DFT results

crystal  space group  case  theory  remark  result
Mo/N-terminated β-Mo$_2$N(001) with adsorbed Mo(NH)F$_6$  -  -  optB88-vdW//rev-vdW-DF2  the same calculation in rev-vdW-DF2 missed its lab check; some starts fell apart, so it may be short-lived  formation energy w.r.t. Mo(s) + HF(g) + NH$_3$(g) + H$_2$(g) -5.79 eV
gas-phase ion-pair formation e⁻ + La(OMe) → La⁺ + OCH3⁻ + e⁻  -  -  ωB97M-V//ωB97X-D3(BJ)  not checked against measurements; an atom's spin-orbit lowering may be too small  reaction threshold energy from thermochemistry at 0 K 8.95 eV
aqueous-phase [Cd(C$_3$H$_2$O$_4$)(H$_2$O)$_6$]  -  distorted capped trigonal prismatic, singlet, ligand bound by 1 carboxyl O; ligand, in any protonation state: malonate  B3LYP-D4/C-PCM with no outer waters  -  maximum harmonic frequency ω$_{max}$ 3838 cm⁻¹
β-silicon nitride  #176  O-for-N substitution, charge +1, C3h symmetry, atom: the defect's O, with 3 Si as neighbours  HSE06 at r2SCAN's lattice  -  Einstein wavenumber ν̃_E in the stiffest direction with the remaining atoms held fixed 608 cm⁻¹